Simulation summary

With scalar-relativistic r2SCAN, we obtain for the Sr–Te pair (neutral atoms, isolated) (lowest electronic state found, classical scattering by the repulsive part of the potential, by centre-of-mass energy) (remark: not checked against measurements) a momentum-transfer cross section (at 100 eV) of 5.72 Å², a momentum-transfer cross section (at 300 eV) of 3.46 Å², a momentum-transfer cross section (at 1000 eV) of 1.87 Å² and a momentum-transfer cross section (at 3000 eV) of 0.988 Å². With RPBE + transition-state theory with r2SCAN vibrations, we obtain for the V_Lu defect in LuSi (Cmcm) (remark: the same calculation in r2SCAN missed its lab check on diffusion in compounds) a log10 of the defect's own diffusion coefficient in cm²/s at 300 °C (along c) of -20.1. Calculations on a nearest-neighbor Hf_In–F_i pair in InGaZnO4 (P2/m) (Ga and Zn ordered in rows, charge 0, on the In site with 6 O at 2.17 to 2.23 Å, atom: O with 1 Zn at 2.03 Å, 2 In at 2.05 to 2.21 Å, 1 Hf at 2.12 Å and 1 F at 2.27 Å, 2.1 Å from the defect) with r2SCAN ΔSCF (remark: such values missed their lab check) yield a core-level O 1s binding-energy shift (relative to the same site in the perfect crystal) of -0.31 eV, a core-level O 1s binding-energy shift (relative to the mean over O's sites in the perfect crystal) of -0.54 eV, an initial-state part of the O 1s shift (relative to the same site in the perfect crystal) of -0.46 eV and a final-state (screening) part of the O 1s shift (relative to the same site in the perfect crystal) of 0.15 eV. Calculations on interstitial O in monoclinic HfO2 (P21/c) (charge -1, spin 1/2, about C1 symmetry, nucleus: O with 3 Hf at 2.05 to 2.10 Å, 4.44 Å from the atom with the most spin) with HSE06 hybrid DFT (remark: this charge is never the stable one) yield a principal ¹⁷O hyperfine value (smallest in size) of -1.92 MHz, a principal ¹⁷O hyperfine value (middle in size) of -2.06 MHz, a principal ¹⁷O hyperfine value (largest in size) of -10.8 MHz and a core-polarization part of the isotropic ¹⁷O hyperfine coupling of 2.29 MHz.